underdense amorphous InGaZnO4 of density 4.75 g/cm³, O atom (bonded to 2 In and 1 Ga; 3.99 Å from the defect) at an O vacancy holding two H (charge +2; as one H on metal and a hydroxyl; the missing O was bonded to 1 Ga and 2 Zn; nearest metals Ga at 1.8 Å, Zn at 2.5 Å, Zn at 2.8 Å, In at 3.1 Å and Ga at 3.7 Å) by r2SCAN meta-GGA (remark: such values missed their lab check; a learned potential made the glass) -> C_Q (e²qQ/h) of ¹⁷O 4.49 MHz, electric-field-gradient (EFG) asymmetry η 0.72